The band of the bend of OH bonded to B (mixed with the B-O stretch of OH bonded to B; the lower in wavenumber of 2 such; one mode per cell) at the reacting site before the step B-O-H* + HfCl4 → B-O-HfCl3* + HCl (earlier: BCl3 binds at O-H and loses Cl as HCl, then H2O replaces the grafted group's Cl with OH, releasing HCl (twice)) on α-cristobalite SiO2(101) with 4.9 single silanols per nm² (1.6 nm² cell) was studied in DFT (PBEsol) (remark: not checked against measurements), where its absolute IR intensity A per cell (E-field perpendicular to the surface) equals 11 km/mol.